## monoclinic Cs5Rb10Cu15SbO4(AsO4)9 (Cm), temperature: 700, phases: crystal
r2SCAN results
volume of the crystal at 700 K, by ab initio dynamics: 19.91 Å³ per atom